| crystal | symmetry | system | theory | result |
|---|---|---|---|---|
| PtPd$_5$Ge$_2$Si | Pm, #6 | -1% uniaxial strain parallel to [100] | GGA-PBE | longest Si bond length in the first coordination shell 2.639 Å; average lateral strain 0.468 % |
| ordered Ga$_{0.8}$Al$_{0.2}$As | Imm2, #44 | +2.25% uniaxial strain parallel to [010] | GFN1-xTB (tight binding) | strain energy 2.680 meV per atom; stress along the uniaxial loading direction (positive for tension) 1.610 GPa |
| ordered Ge$_{2.5}$Si$_{0.5}$N$_4$ | F-43m, #216 | - | GGA-PBEsol | ΔE$_f$ -0.27 eV atom⁻¹ |
| tantalum titanium vanadium carbide Ta$_2$TiVC$_4$ | P2/m, #10 | biaxial ε$_∥$ = +3%, (001) plane | GGA-PBEsol | longest C bond length in the first coordination shell 2.228 Å; strain along the (001) plane normal -1.831 % |
| MgCo$_6$Ga$_6$ intermetallic | P6/mmm, #191 | - | r²SCAN | magnetic moment 0.69 μ_B/atom |
| TaW$_3$CN$_3$ | Cm, #8 | - | GGA-PBE | volume per atom 12.4 Å³/atom |
| TiNbMo$_2$ intermetallic | C2/m, #12 | - | revTPSS | average DOS within approximately ±0.2 eV of the Fermi level 1.076 states/eV per atom; average Fermi velocity 4.588 10⁵ m/s |
| Mn$_2$PCl | R-3m, #166 | at 1.5 GPa | PBE+U | magnetic moment 0.00 μ_B/atom |